First-principles data

r²SCAN+rVV10 predicts that a neutral nickel-on-scandium antisite (NiSc) in ScNiF₅ (scandium nickel fluoride) (space group C2/c) (28 atoms per supercell, pure elements as reference) (remark: not the ground state) has a formation energy of 9.50 eV. GGA-PBEsol gives a neutral aluminum vacancy (VAl) in intermetallic Hf₅AlSn₂ (space group C2/c) (32 atoms per supercell, pure elements as reference) a formation energy of 3.68 eV. r²SCAN predicts that a neutral rubidium vacancy (VRb) in CsRbAgSb (cesium rubidium silver antimonide) (space group P2₁/m) (32 atoms per supercell, pure elements as reference) (remark: doubtful: it includes the strain energy of another functional's geometry) has a formation energy of 1.65 eV. DFT-LDA gives a neutral Se-on-Te antisite in CuTe2Se2 (space group P-1) (30-atom cell, from the pure elements) (remark: doubtful: it includes the strain energy of another functional's geometry) a formation energy of 0.06 eV. r²SCAN predicts that a neutral N vacancy (site 3 of 3) in InGa6N7 (space group R3) (28-atom cell, from the pure elements) has a formation energy of 4.23 eV. PET-OMAD-S (machine-learned potential) gives a neutral germanium-on-aluminum antisite (GeAl) in Hf₃PtAl₃Ge₂ (hafnium platinum aluminum germanide) (space group P31m) (27 atoms per supercell, pure elements as reference) a formation energy of 0.79 eV. HSE predicts that a neutral tantalum vacancy (VTa) (next to 1 Pd and 13 Ta) in intermetallic Ta₂Pd (space group P4/nmm) (tantalum-rich, 24 atoms/cell) (remark: doubtful: it includes the strain energy of another functional's geometry) has a formation energy of 3.63 eV. GGA-PBEsol predicts that a neutral palladium vacancy (VPd) (11-fold site) in Pd₅CuAs (palladium copper arsenide) (space group P4/mmm) (28 atoms per supercell, pure elements as reference) has a formation energy of 1.20 eV. GGA-PBEsol predicts that a neutral tellurium vacancy (VTe) in CsBiSTe (space group R3m) (28 atoms per supercell, pure elements as reference) has a formation energy of 1.78 eV. rVV10 gives a neutral zirconium vacancy (VZr) (site 2 of 2) in ZrSe₂ (zirconium selenide) (space group P6₃/mmc) (selenium-rich, 36 atoms/cell) a formation energy of 0.86 eV. BEEF-vdW predicts that a neutral zinc vacancy (VZn) in intermetallic Fe₂IrZn (space group Cmmm) (32 atoms per supercell, pure elements as reference) (remark: doubtful: it includes the strain energy of another functional's geometry) has a formation energy of 1.18 eV. SCAN gives a neutral silicon-on-germanium antisite (SiGe) in GeSi₅ (space group C2) (germanium-rich, 48 atoms/cell) (remark: doubtful: it includes the strain energy of another functional's geometry) a formation energy of -0.07 eV. r²SCAN predicts that a neutral boron interstitial (Bᵢ) in intermetallic TiIrAl₃ (space group Pm3̄m) (30 atoms per supercell, pure elements as reference) has a formation energy of 2.74 eV. GGA-PBEsol predicts that a neutral Ni vacancy in Fe7Ni (space group I4/mmm) (32-atom cell, Fe-rich) has a formation energy of 2.34 eV. optPBE-vdW gives a neutral tin vacancy (VSn) in SnSi₃ (tin silicide) (space group Cm) (tin-rich, 40 atoms/cell) (remark: doubtful: it includes the strain energy of another functional's geometry) a formation energy of 1.36 eV. TPSS gives a neutral titanium-on-aluminum antisite (TiAl) in TiAlN₂ (titanium aluminum nitride) (space group I4̄2d) (32 atoms per supercell, pure elements as reference) (remark: doubtful: it includes the strain energy of another functional's geometry) a formation energy of -0.56 eV. HSE gives a neutral zinc vacancy (VZn) in intermetallic AgCu₃Zn₄ (space group P4/mmm) (32 atoms per supercell, pure elements as reference) (remark: doubtful: it includes the strain energy of another functional's geometry) a formation energy of 1.04 eV. r²SCAN gives a neutral copper interstitial (Cuᵢ) in Cd₂Hg₂STe₃ (space group Pmm2) (32 atoms per supercell, pure elements as reference) a formation energy of 1.48 eV. HSE gives a neutral As-on-P antisite (site 2 of 2) in Ga4PAs3 (space group Pm) (32-atom cell, from the pure elements) (remark: doubtful: it includes the strain energy of another functional's geometry) a formation energy of 0.11 eV. GGA-PBEsol gives a neutral titanium vacancy (VTi) (8-fold site) in Ti₅Ta₅Si₆ (titanium tantalum silicide) (space group Amm2) (32 atoms per supercell, pure elements as reference) a formation energy of 2.73 eV. r²SCAN+D3(BJ) predicts that a neutral magnesium-on-cadmium antisite (MgCd) (site 2 of 2) in Mg₂CdZnO₄ (magnesium cadmium zinc oxide) (space group Pm) (32 atoms per supercell, pure elements as reference) (remark: doubtful: it includes the strain energy of another functional's geometry) has a formation energy of -3.53 eV. r²SCAN+rVV10 gives a neutral oxygen interstitial (Oᵢ) in intermetallic AgCuAl₆ (space group Fm3̄m) (32 atoms per supercell, pure elements as reference) (remark: doubtful: it includes the strain energy of another functional's geometry) a formation energy of -3.89 eV. r²SCAN gives a neutral iridium vacancy (VIr) in intermetallic Mg₃Ir₂RhSn₃ (space group P6̄2m) (27 atoms per supercell, pure elements as reference) a formation energy of 1.41 eV. r²SCAN predicts that a neutral germanium interstitial (Geᵢ) in Ge₅Si₇ (space group P2) (germanium-rich, 48 atoms/cell) has a formation energy of 4.51 eV.